Simulation summary

the aqueous equilibrium [Au(NH2OH)(H2O)]⁺ ⇌ [Au(NH2OH)(OH)] + H⁺, ligand, in any protonation state: hydroxylamine by ωB97M-V/C-PCM//B3LYP-D4 with no outer waters and a literature proton hydration energy (remark: the same calculation in ωB97M-V/SMD missed its lab check) → pKa at 25 °C 1.0
α-quartz GeO₂ [P3₁21, No. 152], interstitial fluorine (Fᵢ) diffusion, path: the lowest for long-range travel along one line, charge +1 by r2SCAN (remark: a rival form or path lies close; not checked against measurements) → lowest principal value of the saddle's elastic dipole less the ground state's orientation average (positive if it expands the crystal) -1.6 eV, middle principal value of the saddle's elastic dipole less the ground state's orientation average (positive if it expands the crystal) -0.5 eV, highest principal value of the saddle's elastic dipole less the ground state's orientation average (positive if it expands the crystal) 5.8 eV
thermally activated (plasma-free) ALD of Ti₅Si₃ on Ti₅Si₃(0001) exposing both Si and Ti, half-cycles in the order TiI₄, Si₃H₈, doses: 10 Pa for 2 s then 100 Pa for 10 s, with 5 s purges by a mean-field microkinetic model on rev-vdW-DF2 (worse than guessing on published processes) (remark: this model missed its lab check; some by-products' volatility is assumed; no growth of Ti5Si3; that may be false, as this functional puts deposition too far uphill) → net Si growth per cycle (100 °C) 0.00 atoms/nm², net Ti growth per cycle (100 °C) 0.00 atoms/nm², net Si growth per cycle (200 °C) 0.088 atoms/nm², net Ti growth per cycle (200 °C) 0.044 atoms/nm²
amorphous In-Ga-Zn oxide (In:Ga:Zn = 2:3:1), In atom (bonded to 4 O and 1 H; to 5 O without the defect; 2.20 Å from the defect) at an O vacancy holding one H (charge -1; as H on metal; the missing O was bonded to 3 In and 1 Ga; nearest metals Ga at 2.0 Å, In at 2.3 Å, In at 2.3 Å, In at 2.4 Å and Ga at 2.8 Å) by HSE06 on r²SCAN geometries (remark: such values missed their lab check, which had only other elements; a learned potential made the glass; it may ionize in a larger cell; metals trap two of the electrons, and in HSE06 such forms are almost never as stable as charge +1; includes a lasting rearrangement of the glass) → quadrupole coupling C_Q of ¹¹⁵In -97 MHz
short-circuited TiN(111)/Hf₀.₅Zr₀.₅O₂(001)/TiN(111) capacitor with a polar Pca2_1 film and Ti-terminated electrodes, 8 cation planes thick, ordered alloy, rock-salt TiN strained to fit the film, abrupt single-domain model, polarization counted from cubic fluorite, with Ru in place of the metal of the electrode's first plane at its top interface, polarized toward the top interface by r²SCAN+rVV10 (remark: not checked against measurements) → out-of-plane zero-field polarization of the structure in the film's middle (counted from cubic fluorite) 68.4 μC/cm², electric displacement field in the film's middle 72.5 μC/cm², out-of-plane strain in the film's middle (relative to the bulk at the same in-plane lattice) -0.7 %, mean out-of-plane polar cation-anion offset in the bulk 0.29 Å
sapphire (Al₂O₃), complex formed by gallium at the aluminum position and carbon at the oxygen position, charge +1, spin 1/2, about C1 symmetry, nucleus: O with 4 Al at 1.83 to 1.99 Å, 2.74 Å from the atom with the most spin by HSE06 (remark: this charge is never the stable one) → net p spin on the atom (in its PAW sphere) 0.018 electrons
NH₂ adsorbed at the bare (100) facet of NiO, coverage 0.73 per nm², intact by r²SCAN+rVV10 (remark: not checked against measurements; no Hubbard U) → adsorption energy (negative if bound) -1.42 eV
bond-breaking step that turns adsorbed CH₃C(CH₂)NH into adsorbed CH₂C(CH₂)NH plus hydrogen adatom on Hf/N-terminated HfN(100) by harmonic transition-state theory on RPBE//rev-vdW-DF2 → log10 of the forward rate constant in s⁻¹ (200 °C) 0.3, log10 of the forward rate constant in s⁻¹ (300 °C) 2.4, log10 of the forward rate constant in s⁻¹ (400 °C) 3.8, log10 of the backward rate constant in s⁻¹ (300 °C, per site at unit coverages) 2.1
pristine iridium (111) substrate, N atom (in C8H20N2Si; bonded to 2 C and Si, and to Ir of the surface) of reacted SiH2(NEt2)2 (split into C8H20N2Si (on Ir) and 2 × H (on Ir)), coverage 0.63 per nm² by r²SCAN on r²SCAN+rVV10 geometries (remark: other products may be lower) → Bader charge of N (ground state) -1.37 e, Bader charge of N (with the core hole, counting its charge) -1.28 e, adsorbate's gain of Bader electrons with the core hole (which overstates the charge transfer) 0.68
aqueous-phase rupture of the Ge–Si linkage in Ge(SiH₃)₂(OH)-SiH₃, a cluster mimicking SiGe, by HF₂⁻ in the presence of NH₄⁺, 3 further explicit waters, etchant at 1 mol/L, its parts already together, direct path with no adduct by ωB97M-V/SMD//B3LYP-D4 (remark: this method missed its lab check; ωB97M-V's barriers for Ge and SiGe are far above those from measured etch rates) → gas-phase electronic part of the Gibbs energy barrier at 25 °C 127.4 kJ/mol, continuum solvation part of the Gibbs energy barrier at 25 °C -29.2 kJ/mol, zero-point part of the Gibbs energy barrier at 25 °C 2.3 kJ/mol, thermal enthalpy part of the Gibbs energy barrier at 25 °C -0.5 kJ/mol, entropic (-TΔS) part of the Gibbs energy barrier at 25 °C 54.7 kJ/mol
baddeleyite-type HfO₂, complex formed by tin at the hafnium position and carbon at the oxygen position, charge -1, spin 1/2, on the O site with 4 Hf at a mean 2.20 Å, about C1 symmetry, nucleus: O with 4 Hf at 2.14 to 2.23 Å, 2.73 Å from the atom with the most spin by HSE06 (remark: this charge is never the stable one) → principal ¹⁷O hyperfine value (smallest in size) -3.24 MHz, principal ¹⁷O hyperfine value (middle in size) -3.35 MHz, principal ¹⁷O hyperfine value (largest in size) -14.7 MHz, core-polarization part of the isotropic ¹⁷O hyperfine coupling 2.79 MHz
titanium silicide TiSi [Pnma, No. 62], solute Sc atoms, rich limits set by the pure elements or spontaneous vacancies, ignoring other compounds by r2SCAN (remark: this method missed its lab check) → equilibrium activation energy of diffusion by Ti vacancies, from its most stable site (Ti-rich) 6.60 eV, equilibrium activation energy of diffusion by Ti vacancies, from its most stable site (Si-rich) 4.99 eV
clean m-ZrO₂(1̄11), C atom (bonded to 3 H and C; one of 3 alike) of intact adsorbed dicobalt hexacarbonyl tert-butylacetylene, coverage 0.75 per nm² by PBEsol ΔSCF on r²SCAN+rVV10 geometries (remark: not checked against measurements; at best metastable, as a reacted form is lower) → core-level C 1s binding-energy shift (relative to C bonded to 3 H and C in gaseous CCTBA) -1.15 eV
amorphous gallium-zinc oxide (1:5 Ga:Zn), Zn atom (bonded to 4 O at 1.92 to 2.08 Å) (the lower in coupling of 2 such), defect-free, quenched sample 6 by LAK on r²SCAN geometries (remark: such values missed their lab check; a learned potential made the glass) → quadrupole coupling C_Q of ⁶⁷Zn 22.9 MHz
α-AlF₃(011̄2) (CN = 5 site), reaction Al(CH3COO)* + 2 F* → Al vacancy + AlF2(CH3COO)(g) at a top Al atom (originally bonded to 5 F), 1.92 nm² cell by r²SCAN+rVV10 (remark: not checked against measurements) → desorption energy of the etch product 6.46 eV
MoSe₂, 5 layers, stacked AbA BcB CaC BcB CaC, sites lettered from the bottom, anions in capitals by optB86b-vdW (remark: not checked against measurements; sensitive to the choice of valence shells) → spacing between the facing atomic planes of layers 1 and 2 (from the bottom) 3.167 Å, spacing between the facing atomic planes of layers 2 and 3 (from the bottom) 3.167 Å, spacing between the facing atomic planes of layers 3 and 4 (from the bottom) 3.169 Å, spacing between the facing atomic planes of layers 4 and 5 (from the bottom) 3.169 Å
intermetallic NiAl [Pm3̄m, No. 221], interstitial nitrogen by RPBE (remark: not checked against measurements) → formation energy relative to that of N's most stable site (extreme Ni-rich limit, where a native defect costs no energy) 0.07 eV
amorphous Al₂O₃ on an amorphous In₃GaZn₂O₈ substrate, O atom (bonded to 1 N at 1.39 Å and 2 Ga at 1.92 to 2.02 Å; bonded to the added N; 1.9 Å into the amorphous In3GaZn2O8 from the interface) at an O vacancy with added NH (charge +6; 0.6 Å into the amorphous In3GaZn2O8 from the interface) in a stack by PBEsol ΔSCF on HSE06 geometries (remark: atoms' shifts narrowly missed their lab check; one small model of the interface; includes a wider rearrangement of the stack; an unsure alignment; atoms move off their sites; the passivant doesn't stay bonded at the defect) → core-level O 1s binding-energy shift (relative to the same atom without the defect) 3.70 eV, initial-state part of the O 1s shift (relative to the same atom without the defect) 3.47 eV, final-state (screening) part of the O 1s shift (relative to the same atom without the defect) 0.23 eV
hydroxylated wurtzite-phase ZnO(101̄0) carrying 3.0 terminal and 3.0 bridging OH with 3.0 co-adsorbed H₂O per nm², adsorbed product of the step O-H* + Hf(NMe2)4 → O-Hf(NMe2)3* + HNMe2, coverage 0.75 per nm² by r²SCAN on r²SCAN+rVV10 geometries (remark: the product may have lower forms) → shift of the vacuum level by the adsorbate (relative to the adsorbate-free surface) 0.10 eV
amorphous In-Ga-Zn-O (In:Ga:Zn = 2:1:2), Zn atom (bonded to 4 O; 2.40 Å from the defect) at interstitial H (charge +1; as a hydroxyl; nearest metals Zn at 2.4 Å, Zn at 2.5 Å, Zn at 2.5 Å, In at 2.6 Å and In at 3.0 Å) by HSE06 on r²SCAN geometries (remark: such values missed their lab check; a learned potential made the glass; includes a lasting rearrangement of the glass) → quadrupole coupling C_Q of ⁶⁷Zn 21.0 MHz
low-density a-InGaZnO₄ (ρ = 4.75 g/cm³), O atom (neighbours Ga at 1.81 Å (which has 4 O), In at 2.12 Å (6 O), In at 2.15 Å (6 O); 1.58 Å from the defect) at an O vacancy (charge +2; the missing O was bonded to 3 In and 1 Ga; nearest metals In at 2.0 Å, Ga at 2.2 Å, In at 2.4 Å, In at 2.8 Å and Zn at 3.5 Å), 1 eV broadening, energy scale calibrated to ZnO's measured peak by r²SCAN with half a core hole (remark: not checked against measurements; a learned potential made the glass) → peak cross-section of the O K-edge absorption (1st of 2 peaks) 0.96 Mb, peak cross-section of the O K-edge absorption (2nd of 2 peaks) 0.80 Mb
amorphous SiOₓ with x = 1.75 (modelled as Si40O70), one HF molecule, at one cell's bottleneck, in a ring of 8 Si and 7 O atoms, centred 2.48 Å from the nearest atom of the undisturbed glass, closest contact H to O 1.66 Å by rev-vdW-DF2 on r²SCAN+rVV10 geometries (remark: not checked against measurements; the glass is a bond-switching model) → barrier to permeation (highest point of the easiest path through the glass, relative to the free gas) -0.07 eV, barrier to diffusion (highest point of the easiest path through the glass, relative to the lowest site) 0.35 eV
gallium nitride GaN, tungsten at the gallium position, charge +1, 2 unpaired electrons, no free-carrier scattering, 1e20 defects/cm³ by r²SCAN + T-matrix and Boltzmann transport (remark: this method missed its lab check on dopants that give free carriers; the defect's scattering is probably a little low; leaves out scattering by the defect's spin or reorientation) → mean phonon-defect scattering rate from the force-constant change alone (1 THz) 0.071 ns⁻¹, mean phonon-defect scattering rate from the force-constant change alone (1.5 THz) 0.39 ns⁻¹, mean phonon-defect scattering rate from the force-constant change alone (2 THz) 1.4 ns⁻¹, mean phonon-defect scattering rate from the force-constant change alone (3 THz) 16 ns⁻¹, mean phonon-defect scattering rate from the force-constant change alone (4 THz) 48 ns⁻¹, mean phonon-defect scattering rate from the force-constant change alone (6 THz) 23 ns⁻¹
monoclinic Ga₂O₃, oxygen interstitial, net spin 1 μB at charge -1 and 0 μB at charge -2, in a metastable form at charge -2 by HSE06 (remark: one charge is never the lowest (negative U); the host also self-traps holes; such values missed their lab check) → emission width at 0 K (hole capture at charge -2) 0.52 eV